Al2InScO6 (No. 146), F_{i}^0, 40 atoms per supercell by GGA-PBEsol => maximum atomic displacement in the host lattice 1.131 Å
Au5Sb (No. 155), Si_{Sb}, 1 in every 4 substituted by GGA-PBEsol => unit cell dimension a 5.122 Å, lattice parameter c 14.08 Å, mean dopant–neighbour distance over the 12 closest atoms 2.887 Å, volumetric strain based on volume per atom -1.029 %
Al2CS(11-20) surface (No. 160), 6.9 Å thin film by GGA-PBE => mean NN distance 2.003 Å, slab thickness between the outermost nuclei 5.608 Å, min. internuclear distance 1.849 Å
SnZrO4 (No. 88) by HSE06@PBE => calculated bandgap energy 5.02 eV
Ti3Zr(0001) surface (No. 194), 9.4 Å thin film by rev-vdW-DF2 => average DOS within approximately ±0.2 eV of the Fermi level 1.591 states/eV per atom
TiHfS2Se2 (No. 6), sheet, 1L by LDA (remark: doubtful) => E_vac − EF 5.58 eV
Ge3Si3N8 (R3), neutral Si vacancy, 28-atom cell by HSE03 => calculated largest energy gap near the Fermi level 1.774 eV, calculated gap between the highest occupied and lowest unoccupied levels 1.228 eV, total spin magnetic moment of the cell 4 Bohr magnetons, maximum spin magnetic moment on a single atom 0.566 Bohr magnetons
SnZrS2Se2 (No. 10), sheet, 1L by r²SCAN+rVV10 (remark: doubtful: it includes the strain energy of another functional's geometry) => enthalpy of formation -1.00 eV atom⁻¹
CdBrCl (Cm) by LDA => ω_max(Γ) of the simulation cell 231.0 1/cm, energy of mixing ΔE_mix (reference states: CdCl2 and CdBr2, both in space group R-3m) 3.969 meV atom⁻¹
PbSnBa2O6 (No. 225) by GGA-PBEsol => enthalpy of formation -2.03 eV atom⁻¹
Sn9Se16Cl2 (R3m), far pair by PBE+D3 (remark: doubtful: it includes the strain energy of another functional's geometry) => pair interaction energy (negative = attractive) 0.026 eV
hexagonal LaCl3, S_{Cl}, 1 in every 18 substituted by MACE-MPA-0 (machine-learned potential) => substitution energy E_sub 2.14 eV
HfO2 (P42/nmc), (100) surface, 14.4 Å film by PET-MAD-S 1.6+D3(BJ) (machine-learned potential) => surface energy per unit area 1.58 J/m^2
β-Ga2O3(100) surface, 11.9 Å thin film by HSE06@PBE => E_vac − E_VBM 8.39 eV
TiW2 (C2/m), (100) surface, 15.7 Å film by EAM (force field) => surface energy per unit area 2.24 J/m^2
In5P3Sb2 (No. 160) by PET-OMat-S (machine-learned potential) => enthalpy of formation -0.13 eV atom⁻¹